Simulation summary

crystal, symmetry, case, functional, remark, result
NiTi₃S₆ (112̄0) surface, "R3̄, rhombohedral", t_film = 8.6 Å, r2SCAN meta-GGA, -, avg. NN distance rNN 2.322 Å; slab thickness between the outermost nuclei 8.436 Å; minimum interatomic distance 2.279 Å
Al₄Au₂YSi, "P4/nmm, tetragonal", "neutral point defect Si_Au (5-fold site), 32-atom supercell, referenced to the pure elements", r2SCAN+SOC, doubtful: it includes the strain energy of another functional's geometry, E_f 2.53 eV
Pd₆Pt₂V, "Fmmm, orthorhombic", "neutral point defect Va_Pt, simulation box of 27 atoms", r2SCAN meta-GGA, -, electronic density of states near the Fermi level (within about 0.4 eV) 0.937 states/eV per atom
GaCoRhFe, "F4̄3m, cubic", -, SevenNet-0 (machine-learned potential), without LO-TO splitting, maximum zone-center phonon frequency (no LO-TO splitting) 218 cm^-1
Cu₃AsS₄, "P4̄3m, cubic", "point defect Au_As, 1 of 4 replaced", r2SCAN meta-GGA, -, substitutional energy 0.75 eV
Ga₃Al₅Ge₄O₂₀, "P1, triclinic", -, MACE-MPA-0 (machine-learned potential), -, Hill-averaged shear modulus GH 66.51 GPa; VRH-averaged elastic modulus E 168.4 GPa; maximum zone-centre phonon frequency ω_max of the modelled cell 900.7 cm^-1; mixing enthalpy with respect to Pnnm Ga₂GeO₅ and Pnnm Al₂GeO₅ 2.081 meV per atom; Hill-averaged Poisson ratio 0.266; aggregate compressional wave velocity VP 7.153 km s⁻¹
SnZrO₄, "I4₁/a, tetragonal", -, MS2, doubtful: it includes the strain energy of another functional's geometry, E_form -2.61 eV atom⁻¹
Pd₂₀Te₇, "R3̄, rhombohedral", "point defect Mn_Pd (site 3 of 4), 1 of 20 replaced", r2SCAN meta-GGA, doubtful: the result may have an error that comes from the set-up or the analysis, avg. dopant–NN distance (10 neighbors) 2.873 Å
MoCuO₄-III (0 0 1) surface, "P1̄, triclinic", t_film = 17.4 Å, HSE06 hybrid DFT, not the ground state, specific surface energy 0.29 J m⁻²
RhIr₂ (1 0 0) surface, "I4/mmm, tetragonal", t_film = 4.0 Å, DFT-LDA, doubtful, electronic density of states near the Fermi level (within about 0.2 eV) 1.834 states/eV per atom
YSc2Rh3, P4/mmm, -, vdW-DF-cx, -, electronic density of states near the Fermi level (within about 0.4 eV) 0.466 states/eV per atom
PtCu2Ni4, P-1, -, EAM (force field), -, bulk modulus B0 185 GPa